Q: What does transition-state theory on rev-vdW-DF2//r2SCAN+rVV10 give for trichloro(cyclopentadienyl)hafnium adsorbed on a full inhibitor layer of acetylacetone (enol) (bound by Hacac → C5H7O2* + ½ H2; 2.7 per nm²), less one molecule per cell, on bare W(110) (1.48 nm² cell, gas at 10 Pa) (remark: not checked against measurements; with estimated vibrations)?
A: The log10 θ_eq of the intact molecule at 250 °C, neglecting reactions is 0.0.

Task: estimate the transition-state theory on r2SCAN+rVV10 result for butanethiol adsorbed on dehydrated amorphous SiO2 with 1.4 free OH groups per nm² and strained, exposed Si atoms (1.45 nm² cell, gas at 10 Pa) (remark: not checked against measurements; one patch of a glass that a learned potential made; the slab has a lower form).
Answer: log10 θ_eq of the intact molecule at 250 °C, neglecting reactions -3.4

Task: estimate the transition-state theory on r2SCAN+rVV10 result for (ethylcyclopentadienyl)(pyrrolyl)ruthenium adsorbed on a full inhibitor layer of acetylacetone (enol) (bound by Hacac → C5H7O2* + ½ H2; 2.5 per nm²), less one molecule per cell, on bare Ru(0001) (1.57 nm² cell, gas at 10 Pa) (remark: not checked against measurements; with estimated vibrations).
Answer: log10 θ_eq of the intact molecule at 250 °C, neglecting reactions -0.4

Task: estimate the transition-state theory on HSE06-D3(BJ)//r2SCAN+rVV10 result for bis(ethylcyclopentadienyl)ruthenium adsorbed on a full inhibitor layer of acetic acid (bound by AcOH + OH* → C2H3O2* + H2O; 5.4 per nm²) on amorphous Al2O3 with 7.2 OH per nm² (1.11 nm² cell, gas at 10 Pa) (remark: not checked against measurements; crowded by its periodic images; one patch of a glass that a learned potential made; the reference layer relaxed to a lower form; the slab has a lower form; with estimated vibrations).
Answer: log10 θ_eq of the intact molecule at 250 °C, neglecting reactions -7.0

Q: What does transition-state theory on r2SCAN+rVV10 give for MoF6 adsorbed on a full inhibitor layer of ethanol (bound by EtOH → C2H5O* + ½ H2; 6.7 per nm²) on clean TiN (100) facet (1.78 nm² cell, gas at 10 Pa) (remark: not checked against measurements; each molecule is taken to wait as the bound ion; it binds more strongly between the inhibitors; its electronic state is in doubt; the adsorbed precursor is ionized, so this holds only at about one per cell; with estimated vibrations)?
A: The log10 θ_eq of the intact molecule at 400 °C, neglecting reactions is -0.6.

Task: estimate the transition-state theory on r2SCAN+rVV10 result for tetrakis(ethylmethylamido)hafnium adsorbed on a full inhibitor layer of acetylacetone (enol) (bound by Hacac + NH2* → C5H7O2* + NH3; 3.4 per nm²) on amorphous Si3N4 film surface with NH2 and NH site densities of 4.3 and 4.3 nm⁻², respectively (1.16 nm² cell, gas at 10 Pa) (remark: not checked against measurements; one patch of a glass that a learned potential made; the slab has a lower form; with estimated vibrations).
Answer: log10 θ_eq of the intact molecule at 250 °C, neglecting reactions -9.5

Task: estimate the transition-state theory on rev-vdW-DF2//r2SCAN+rVV10 result for (cyclopentadienyl)tris(dimethylamido)hafnium adsorbed on a full inhibitor layer of acetylacetone (enol) (bound by Hacac → C5H7O2* + ½ H2; 2.7 per nm²), less one molecule per cell, on Cu(111) (clean surface) (1.48 nm² cell, gas at 10 Pa) (remark: not checked against measurements; with estimated vibrations).
Answer: log10 θ_eq of the intact molecule at 250 °C, neglecting reactions -7.1

Task: estimate the transition-state theory on r2SCAN+rVV10 result for MoO2Cl2 adsorbed on a full inhibitor layer of thiophene (bound by thiophene → C4H4S*; 2.6 per nm²) on Mo(110) (clean surface) (1.54 nm² cell, gas at 10 Pa) (remark: not checked against measurements; with estimated vibrations).
Answer: log10 θ_eq of the intact molecule at 400 °C, neglecting reactions 0.0

Q: What does transition-state theory on optB88-vdW//r2SCAN+rVV10 give for tetrakis(ethylmethylamido)hafnium adsorbed on a full inhibitor layer of butanethiol (bound by BuSH + OH* → C4H9S* + H2O; 3.3 per nm²), less one molecule per cell, on amorphous HfO2 with 6.7 OH/nm² (1.19 nm² cell, gas at 10 Pa) (remark: not checked against measurements; one patch of a glass that a learned potential made; with estimated vibrations)?
A: The log10 θ_eq of the intact molecule at 250 °C, neglecting reactions is -3.0.